Computed values

MoO2Br2(ads) on O-precovered Mo(110) with an O areal density of 10.7 × 10^14 cm⁻², 1.12 nm² cell; rev-vdW-DF2 (remark: the layer rearranges into a higher form than its reference, and a lower one may exist; it may split as it lands; the layer has a lower arrangement that the search missed); shortest bond from adsorbate Mo to surface Mo 2.59 Å; shortest bond from adsorbate Br to surface Mo 2.70 Å; shortest bond from adsorbate O to surface Mo 2.05 Å; longest Mo-Br bond length within the adsorbate 2.52 Å; longest Mo-O bond length within the adsorbate 2.01 Å